Computed values

Crystal  Space group  Case  Method  Remark  γ$_{surf}$ [J/m²]
LaPdAuSn2  P21/m  (010) surface, 9.2 Å film  HISS+SOC  doubtful: it includes the strain energy of another functional's geometry  1.04
Li3AlGa2O6  Cm  (010) surface, 13.8 Å film  r²SCAN+D3(BJ)  -  1.09
C$_{3}$Ti$_{2}$Zr (110)  I4/mmm, tetragonal  film thickness 4.4 Å  HSE  doubtful: it includes the strain energy of another functional's geometry  1.71
FLaPRh (100)  P4/nmm, tetragonal  film thickness 7.8 Å  rMS-RPBEl  doubtful: it includes the strain energy of another functional's geometry  0.91
InPtZr (110)  F$\bar{4}$3m, cubic  film thickness 6.7 Å  SG4  doubtful: it includes the strain energy of another functional's geometry  1.63
Bi$_{2}$SeTe$_{2}$ (010)  P2$_{1}$/m, monoclinic  film thickness 4.3 Å  GGA-PBEsol  -  0.22
CoFeGaRh (110)  F$\bar{4}$3m, cubic  film thickness 6.2 Å  optPBE-vdW  doubtful: it includes the strain energy of another functional's geometry  1.88
InGaAlP3  Cmc21  (110) surface, 11.6 Å film  HISS  doubtful: it includes the strain energy of another functional's geometry  0.81
CaBe2Ge2-type Pd$_{2}$Sb$_{2}$Sr (100)  -  film thickness 6.9 Å  r²SCAN  -  0.77
B$_{4}$Co$_{2}$Ta (001)  Immm, orthorhombic  film thickness 6.2 Å  r²SCAN  -  2.80
Co$_{2}$Cu$_{2}$In$_{3}$Sb$_{3}$ (11$\bar{2}$0)  P3m1, trigonal  film thickness 6.2 Å  BEEF-vdW  doubtful: it includes the strain energy of another functional's geometry  0.66
La3In2Ga2  C2/m  (010) surface, 4.1 Å film  BEEF-vdW  doubtful: it includes the strain energy of another functional's geometry  0.94
AlHf$_{2}$MgNi$_{4}$ (10$\bar{1}$0)  P$\bar{3}$m1, trigonal  film thickness 7.1 Å  GGA-PBEsol  -  2.50
YBiO4  P2/c  (001) surface, 10.9 Å film  GGA-PBEsol  -  1.14
Cs$_{2}$I$_{3}$K (10$\bar{1}$0)  P$\bar{3}$m1, trigonal  film thickness 13.6 Å  rVV10  doubtful: it includes the strain energy of another functional's geometry  0.29
tin arsenide (SnAs)  I4mm, tetragonal  (100)-oriented surface, film thickness 5.9 Å  WC  doubtful: it includes the strain energy of another functional's geometry  0.65
Ruddlesden–Popper NaO$_{4}$PrTi (100)  -  film thickness 3.7 Å  PET-OMat-S (machine-learned potential)  -  0.64
PdWP2  P63/mmc  (10-10) surface, 11.8 Å film  PET-OMat-S (machine-learned potential)  -  1.26
Ni$_{2}$RhSc$_{3}$ (110)  P4/mmm, tetragonal  film thickness 6.6 Å  GGA-PBEsol  -  1.60
Ag$_{2}$F$_{5}$H$_{2}$ (100)  Immm, orthorhombic  film thickness 5.3 Å  GGA-PBEsol  -  0.35
AgGe$_{3}$Sr (100)  I4mm, tetragonal  film thickness 6.8 Å  r²SCAN  -  0.60
Sr2Sb  I4/mmm  (100) surface, 7.4 Å film  r²SCAN  -  0.55
Ga$_{5}$Sr (11$\bar{2}$0)  P6/mmm, hexagonal  film thickness 9.1 Å  HSE  doubtful: it includes the strain energy of another functional's geometry  0.64
molybdenum diarsenide (MoAs$_{2}$)  Cmc2$_{1}$, orthorhombic  (110)-oriented surface, film thickness 9.3 Å  GGA-PBEsol  -  1.72